Computed values

sulvanite-type copper vanadium telluride
functional: r2SCAN+rVV10
remark: no self-trapped carrier was found
stabilisation energy of the self-trapped hole relative to the delocalised hole: 0.00 eV

MgCdSeS (P3m1)
functional: DFT-r2SCAN
remark: no self-trapped carrier was found
stabilisation energy of the self-trapped hole relative to the delocalised hole: 0.00 eV

Ca3PbSe4 (calcium lead selenide) (Pmmm)
functional: DFT-r2SCAN
remark: no self-trapped carrier was found
stabilisation energy of the self-trapped hole relative to the delocalised hole: 0.00 eV

CuZn2InSe4 (copper zinc indium selenide) (I-4)
functional: DFT-r2SCAN
remark: no self-trapped carrier was found
stabilisation energy of the self-trapped hole relative to the delocalised hole: 0.00 eV

Bi3InTa4O16 (bismuth indium tantalum oxide) (P2)
functional: DFT-r2SCAN
stabilisation energy of the self-trapped hole relative to the delocalised hole: 0.535 eV
self-trapped hole level depth: 2.01 eV

La3MgAlS7 (lanthanum magnesium aluminum sulfide) (P6_3)
functional: DFT-r2SCAN
remark: no self-trapped carrier was found
stabilisation energy of the self-trapped hole relative to the delocalised hole: 0.00 eV

zinc thioaluminate (ZnAl2S4) (I-4)
functional: DFT-r2SCAN
stabilisation energy of the self-trapped hole relative to the delocalised hole: 0.30 eV
self-trapped hole level depth: 1.12 eV

CuIn3P2S2 (P-4m2)
functional: r2SCAN+rVV10
remark: no self-trapped carrier was found
stabilisation energy of the self-trapped hole relative to the delocalised hole: 0.00 eV

Na2Al2Si3O10 (C2)
functional: DFT-r2SCAN
stabilisation energy of the self-trapped hole relative to the delocalised hole: 1.057 eV
self-trapped hole level depth: 2.66 eV

BaCuScTe3 (barium copper scandium telluride) (Cmcm)
functional: r2SCAN+rVV10
remark: no self-trapped carrier was found
stabilisation energy of the self-trapped hole relative to the delocalised hole: 0.00 eV

CuIn2PSe2 (I-4m2)
functional: DFT-r2SCAN
remark: no self-trapped carrier was found
stabilisation energy of the self-trapped hole relative to the delocalised hole: 0.00 eV

cyanogen (C2N2) (Pbca)
functional: r2SCAN+rVV10
remark: no self-trapped carrier was found
stabilisation energy of the self-trapped hole relative to the delocalised hole: 0.00 eV

Be2AsN3 (Cmc2_1)
functional: DFT-r2SCAN
remark: no self-trapped carrier was found
stabilisation energy of the self-trapped hole relative to the delocalised hole: 0.00 eV

CuMgInTe3 (I-42d)
functional: r2SCAN+rVV10
remark: no self-trapped carrier was found
stabilisation energy of the self-trapped hole relative to the delocalised hole: 0.00 eV

thorium oxysulfide (ThOS) (P4/nmm)
functional: DFT-r2SCAN
remark: no self-trapped carrier was found
stabilisation energy of the self-trapped hole relative to the delocalised hole: 0.00 eV

Cd8Se7S (F-43m)
functional: DFT-r2SCAN
remark: no self-trapped carrier was found
stabilisation energy of the self-trapped hole relative to the delocalised hole: 0.00 eV

Mg2ZnTe3 (magnesium zinc telluride) (Cc)
functional: DFT-r2SCAN
remark: no self-trapped carrier was found
stabilisation energy of the self-trapped hole relative to the delocalised hole: 0.00 eV

Na2ZnPtO4 (sodium zinc platinum oxide) (P2/c)
functional: DFT-r2SCAN
stabilisation energy of the self-trapped hole relative to the delocalised hole: 0.23 eV
self-trapped hole level depth: 0.71 eV

MgCdSe2 (magnesium cadmium selenide) (P-4m2)
functional: r2SCAN+rVV10
remark: no self-trapped carrier was found
stabilisation energy of the self-trapped hole relative to the delocalised hole: 0.00 eV

Cu2InBSe4 (I-4)
functional: DFT-r2SCAN
remark: no self-trapped carrier was found
stabilisation energy of the self-trapped hole relative to the delocalised hole: 0.00 eV

tetragonal indium sulfide
functional: DFT-r2SCAN
stabilisation energy of the self-trapped hole relative to the delocalised hole: 0.33 eV
self-trapped hole level depth: 1.03 eV

Na3SnO3(NH2) (P-1)
functional: DFT-r2SCAN
stabilisation energy of the self-trapped hole relative to the delocalised hole: 0.846 eV
self-trapped hole level depth: 2.14 eV

Zn2Si2As3P (C2)
functional: DFT-r2SCAN
remark: no self-trapped carrier was found
stabilisation energy of the self-trapped hole relative to the delocalised hole: 0.00 eV

C2N2S (Cmce)
functional: r2SCAN+rVV10
remark: no self-trapped carrier was found
stabilisation energy of the self-trapped hole relative to the delocalised hole: 0.00 eV

TlIn3Se4 (I422)
functional: DFT-r2SCAN
remark: no self-trapped carrier was found
stabilisation energy of the self-trapped hole relative to the delocalised hole: 0.00 eV

SrCa2F6 (strontium calcium fluoride) (I4/mmm)
functional: r2SCAN+rVV10
stabilisation energy of the self-trapped hole relative to the delocalised hole: 1.758 eV
self-trapped hole level depth: 4.50 eV

Ca3Al2P4 (calcium aluminum phosphide) (C2/c)
functional: DFT-r2SCAN
remark: no self-trapped carrier was found
stabilisation energy of the self-trapped hole relative to the delocalised hole: 0.00 eV

MgP2 (magnesium phosphide) (Pna2_1)
functional: DFT-r2SCAN
remark: no self-trapped carrier was found
stabilisation energy of the self-trapped hole relative to the delocalised hole: 0.00 eV

Ba3Sc4O9 (R-3)
functional: DFT-r2SCAN
stabilisation energy of the self-trapped hole relative to the delocalised hole: 0.49 eV
self-trapped hole level depth: 1.84 eV
STH level depth on oxygen: 1.84 eV

Li5SbO5 (C2/m)
functional: r2SCAN+rVV10
stabilisation energy of the self-trapped hole relative to the delocalised hole: 0.67 eV
self-trapped hole level depth: 2.14 eV

monoclinic Y2MoO6
functional: DFT-r2SCAN
stabilisation energy of the self-trapped hole relative to the delocalised hole: 0.55 eV
self-trapped hole level depth: 1.62 eV

La3YO6 (lanthanum yttrium oxide) (Ia-3)
functional: DFT-r2SCAN
stabilisation energy of the self-trapped hole relative to the delocalised hole: 0.32 eV
self-trapped hole level depth: 1.35 eV